Simulation summary

compound; case; theory; remark; result
reaction Zr(cyclo[C(CH2)CHCHCHCH])(MeCp)* → Zr(MeCp)* + cyclo[C(CH2)CHCHCHCH]* on Al-terminated D023-ZrAl3(110); -; RPBE//rev-vdW-DF2; this method puts whole depositions too far uphill; energy change of the surface reaction, each species adsorbed on its own -0.95 eV
elementary step CHCHCHCHCHCH* + O* → CHCHCHCCHCH* + OH* on Rh(100); -; RPBE//rev-vdW-DF2; not checked against measurements; energy change of the surface reaction, each species adsorbed on its own -0.14 eV
Nb(110) bearing 7.3 terrace F per nm²; etch step *NbOF + *F → NbOF2(g) (the Nb is an adatom, and takes F from the terrace), A = 1.23 nm² per surface cell; r²SCAN+rVV10; not checked against measurements; surface reaction energy before product desorption 0.37 eV
H-covered (000-1) surface of InN; reaction H* + H* → H2(g) (recombinative desorption) at two neighbouring top atoms (N-H and N-H), H adatoms at 0.75 per surface atom, 1.30 nm² cell; HSE06-D3(BJ)//r²SCAN+rVV10; "not checked against measurements; its electronic state is in doubt"; "ΔE_rxn (adsorbed products, before desorption) 4.97 eV; desorption energy of the gas-phase product 0.08 eV"